Within r²SCAN, YSn2 (Cmcm) is found to have a ħω_p,a of 4.9 eV, a plasma frequency along the b axis of 4.2 eV and a plasma frequency ω_p along c of 5.9 eV.